DFT results

With PBEsol, we obtain for Zr5Pd6Sn6Sb3 [P2221] a density of 8.27 g cm⁻³, a signed distance to the hull of all other phases (positive above) of 80 meV atom⁻¹ and a density of states at the Fermi level of 0.43 per eV per atom.